Computed values

[DFT (PBEsol)] orthorhombic calcium titanium oxide (Pnma), ε_[001] = +1%, uniaxial: total energy per atom referenced to zero strain = 0.790 meV/atom, longitudinal stress in uniaxial tension (+) or compression (−) = 2.450 GPa
[DFT (PBE)] alpha-tantalum hemicarbide (P-3m1), (0001) biaxial strain, ε∥ = +2.4%, ε⊥ = 0 (remark: doubtful: it includes the strain energy of another functional's geometry): total energy per atom referenced to zero strain = 4.794 meV/atom
[DFT (PBE)] Cd4 S1 Te7 Zn4 (Cm), -2% isotropic strain within the (100) plane: total energy per atom referenced to zero strain = 4.767 meV/atom, mean in-plane stress σ∥ (positive = tensile) = -1.236 GPa
[rev-vdW-DF2] Ge1 O2 Sn1 (P4/nmm), +3% isotropic strain within the (001) plane: total energy per atom referenced to zero strain = 15.35 meV/atom, mean in-plane stress σ∥ (positive = tensile) = 5.030 GPa